DFT results

Calcium on the aluminum site paired with carbon on the oxygen site in alpha-Al2O3 (charge -1, spin 1, about C1 symmetry, nucleus: O with 3 Al at 1.81 to 1.98 Å and 1 Ca at 2.27 Å, 2.71 Å from the atom with the most spin) was studied in r2SCAN on HSE06 geometries, where its ¹⁷O quadrupolar coupling constant C_Q equals 3.03 MHz and its Voronoi atomic spin population ρ equals 0.051 electrons.
Within DD-PBE0 on HSE06 geometries, carbon on the oxygen site paired with aluminum on the zirconium site in ordered Hf0.5Zr0.5O2 (Pc, #7) (polar orthorhombic phase, Hf and Zr in alternate (001) planes, charge 0, spin 1/2, on the O site with 1 Hf and 2 Zr at a mean 2.11 Å, about C1 symmetry, nucleus: O with 1 Zr at 2.03 Å and 2 Hf at 2.04 to 2.12 Å, 3.07 Å from the atom with the most spin) (remark: the sign means little, as η is near 1) is found to have a ¹⁷O quadrupolar coupling constant C_Q of -0.62 MHz.
Silicon on the hafnium site paired with lutetium on the hafnium site in monoclinic HfO2 (P21/c, #14) (charge 0, spin 1/2, about C1 symmetry, nucleus: O with 1 Si at 1.74 Å, 1 Hf at 2.24 Å and 1 Lu at 2.85 Å, 2.12 Å from the atom with the most spin) was studied in r2SCAN on HSE06 geometries (remark: a lower, rearranged state exists), where its ¹⁷O quadrupolar coupling constant C_Q equals 7.93 MHz and its Voronoi atomic spin population ρ equals 0.461 electrons.
Al on Zr's site next to a vacancy of O in monoclinic ZrO2 (P21/c) (charge +2, spin 1/2, on the O site with 3 Zr at a mean 2.09 Å, about C1 symmetry, nucleus: O with 1 Al at 1.85 Å and 2 Zr at 2.09 to 2.20 Å, 2.38 Å from the atom with the most spin) was studied in r2SCAN on HSE06 geometries, where its ¹⁷O quadrupolar coupling constant C_Q equals -2.67 MHz and its Voronoi atomic spin population ρ equals 0.140 electrons.